{"compound": "a parallel bilayer of BN sliding from Ab Bc to Ab Ca stacking", "system": "under a vertical pressure of 4 GPa, sites lettered from the bottom, anions in capitals", "method": "r²SCAN+rVV10", "remark": "not checked against measurements", "in-plane lattice constant held at the single-layer value [angstrom]": 2.498, "change in electrostatic potential difference across the slab (vacuum above minus vacuum below) [mV]": -421.9, "2D switchable OOP polarization (half the absolute change in dipole moment per area) [pC/m]": 1.868, "barrier height along the sliding path [meV per unit cell]": 9.29, "area-normalised energy barrier to interlayer sliding [meV/Å²]": 1.719, "max. interlayer shear stress [MPa]": 592}
{"compound": "8 ML WSe₂ in the AbA BcB CaC AbA BcB CaC AbA BcB stacking arrangement", "system": "sites lettered from the bottom, anions in capitals", "method": "r²SCAN+rVV10", "in-plane lattice constant held at the single-layer value [angstrom]": 3.303, "potential step (top vacuum minus bottom vacuum) [mV]": -340.4, "P_2D (out of plane, positive upward) [pC/m]": -3.014}
{"compound": "R-stacked bilayer WS₂ sliding from the AbA BcB to the AbA CaC configuration", "system": "under a vertical pressure of 8 GPa, sites lettered from the bottom, anions in capitals", "method": "DFT (LDA)", "remark": "not checked against measurements", "in-plane lattice constant held at the single-layer value [angstrom]": 3.131, "change in electrostatic potential difference across the slab (vacuum above minus vacuum below) [mV]": 345.7, "2D switchable OOP polarization (half the absolute change in dipole moment per area) [pC/m]": 1.531, "barrier height along the sliding path [meV per unit cell]": 66.80, "area-normalised energy barrier to interlayer sliding [meV/Å²]": 7.868, "max. interlayer shear stress [MPa]": 2180}
{"compound": "a 7-layer stack of MoS2 in AbA BcB CaC AbA BcB CaC AbA stacking", "system": "sites lettered from the bottom, anions in capitals", "method": "rev-vdW-DF2", "remark": "not checked against measurements", "in-plane lattice constant held at the single-layer value [angstrom]": 3.163, "areal binding energy per interlayer interface [meV/Å²]": 22.67, "potential step (top vacuum minus bottom vacuum) [mV]": -379.2, "P_2D (out of plane, positive upward) [pC/m]": -3.358}